rock-salt InN in Fm-3m / LAK / shear modulus (Hill average): 102.6 GPa / Young's modulus (Hill average): 256.6 GPa / elastic constant C11: 270.6 GPa / elastic constant C12: 121.8 GPa / elastic constant C44: 127.2 GPa
W3MoO12 in P4/mmm / DFT-PBEsol / shear modulus (Hill average): 127.4 GPa / Young's modulus (Hill average): 324.9 GPa / elastic constant C11: 628.7 GPa / elastic constant C12: 47.25 GPa / elastic constant C13: 46.24 GPa
zinc-blende InAs in F-43m / GFN1-xTB (tight binding) / shear modulus (Hill average): 13.87 GPa / Young's modulus (Hill average): 38.20 GPa / energy relative to the wurtzite structure: 3.09 meV/atom [lab value: shear modulus 30.5 GPa (isotropic average), Young's modulus 74 GPa]
anatase TiO$_2$ in I4$_1$/amd / Buckingham (force field) / shear modulus (Hill average): 58.64 GPa / Young's modulus (Hill average): 158.4 GPa / energy relative to the C2/m structure: -53.23 meV/atom / Poisson's ratio (Hill average): 0.350 / longitudinal speed of sound in a polycrystal: 8.080 km/s / transverse speed of sound in a polycrystal: 3.878 km/s [lab value: TiO2 (phase not stated): Poisson's ratio 0.28 (polycrystal, 298 K), longitudinal speed of sound 9.26 km/s (298 K); TiO2 (rutile, P42/mnm): shear modulus 112.4 GPa (298 K, isotropic average), Young's modulus 290 GPa, transverse speed of sound 5.14 km/s (polycrystal, Hill average from single-crystal data)]
ordered GaTe$_{0.5}$Se$_{0.5}$ in P3m1 / rev-vdW-DF2 / shear modulus (Hill average): 16.47 GPa / Young's modulus (Hill average): 41.04 GPa / elastic constant C11: 75.51 GPa / elastic constant C12: 19.54 GPa / elastic constant C13: 11.99 GPa
CoPt3Ni4Si8 in Cm / SevenNet-0 (machine-learned potential) / shear modulus (Hill average): 40.29 GPa / Young's modulus (Hill average): 111.7 GPa / Poisson's ratio (Hill average): 0.386 / longitudinal speed of sound in a polycrystal: 5.036 km/s / transverse speed of sound in a polycrystal: 2.169 km/s / elastic Debye temperature: 307.4 K
tetragonal PbTiO3 in P4mm / MACE-MPA-0 (machine-learned potential) / shear modulus (Hill average): 41.49 GPa / Young's modulus (Hill average): 104.8 GPa / elastic constant C11: 164.3 GPa / elastic constant C12: 81.11 GPa / elastic constant C13: 44.08 GPa / elastic constant C33: 73.02 GPa [lab value: Young's modulus 81 GPa (298 K), C11 235 GPa (single crystal, Brillouin scattering), C12 90 GPa (tetragonal), C13 70 GPa (tetragonal), C33 70 GPa (single crystal, Brillouin scattering)]
ordered Cd$_{0.1}$Zn$_{0.9}$ in Amm2 / SevenNet-0 (machine-learned potential) (remark: doubtful: it relaxed to a cell whose proportions differ from the given one's by over 8%) / shear modulus (Hill average): 7.07 GPa / Young's modulus (Hill average): 20.38 GPa / Poisson's ratio (Hill average): 0.441 / longitudinal speed of sound in a polycrystal: 3.039 km/s / transverse speed of sound in a polycrystal: 0.991 km/s / elastic Debye temperature: 132.8 K